Calculated properties

Crystal  Symmetry  Case  Method  Remark  Surface energy [J/m2]
(110)-oriented L10 PdCd surface  -  10.6 Å film  r2SCAN  -  1.14
(100)-oriented BaAgBi surface  P4/nmm  10.0 Å film  SevenNet-0 (machine-learned potential)  -  0.34
(110)-oriented Fe4CoPt2Ni surface  P4mm  3.8 Å film  r2SCAN  -  2.25
(11-20)-oriented WCo surface  R-3m  8.0 Å film  MS0  doubtful: it includes the strain energy of another functional's geometry  2.98
(11-20)-oriented TiVInC surface  P63mc  7.6 Å film  r2SCAN  -  2.25
(110)-oriented Ru4PdSi5 surface  P4/mmm  8.3 Å film  PBEsol  -  1.59
CoNi3  R-3m  (11-20) surface, 4.9 Å film  HSE06  doubtful: it includes the strain energy of another functional's geometry  1.79
(110)-oriented V3SiC surface  Cmcm  11.5 Å film  LDA  doubtful: it includes the strain energy of another functional's geometry  3.43
Pt6Ni5P  Immm  (001) surface, 11.5 Å film  PBEsol  -  2.26
(0001)-oriented AgCu8 surface  R-3  18.8 Å film  r²SCAN+SOC  doubtful: it includes the strain energy of another functional's geometry  1.59
(110)-oriented LuZn2 surface  Imma  9.1 Å film  PBEsol  -  1.59
(10-10)-oriented Ti6ZnTe2 surface  P-62m  6.1 Å film  PET-MAD-S 1.6 (machine-learned potential)  -  1.37
(110)-oriented NiAu4Zn3 surface  P4/mmm  4.4 Å film  HSE06  doubtful: it includes the strain energy of another functional's geometry  0.85
NiTa2O6  P42/mnm  (001) surface, 18.0 Å film  HSEsol  doubtful: it includes the strain energy of another functional's geometry  2.62
(0001)-oriented Mg2PdAl surface  P63/mmc  8.6 Å film  HSE06  doubtful: it includes the strain energy of another functional's geometry  0.83
(110)-oriented Mo3Cr surface  P4/mmm  6.5 Å film  PET-OMat-S (machine-learned potential)  -  2.80
ZrGe  Cmcm  (010) surface, 5.0 Å film  PET-MAD-S 1.6 (machine-learned potential)  -  1.45
(001)-oriented NbNiAs surface  Pnma  10.8 Å film  HSE06  doubtful: it includes the strain energy of another functional's geometry  1.98
(10-10)-oriented Ba2NF surface  R-3m  3.4 Å film  PET-MAD-S 1.6 (machine-learned potential)  -  0.60
(010)-oriented Ca2Pt2In surface  C2/c  5.6 Å film  PBEsol  -  0.96
(11-20)-oriented Li4SrAs2 surface  R-3m  4.4 Å film  HSE06  -  0.66
(100)-oriented In4AlPAs4 surface  I-4m2  6.3 Å film  LDA  doubtful: it includes the strain energy of another functional's geometry  0.75
calcium metavanadate (CaV2O6)  C2/c  (001) face, 5.6 Å film  CHGNet 0.3.0 (machine-learned potential)  -  0.34
CaSn2Te3  P-3m1  (11-20) surface, 4.5 Å film  r²SCAN+SOC  doubtful: it includes the strain energy of another functional's geometry  0.23